Ca3AlP3 (Pnma), Mg on Al's site by r2SCAN with HSE06 band edges (remark: further charges may be stable) -> transition level above valence band (0/-1) 0.25 eV, transition level below conduction band (0/-1) 1.31 eV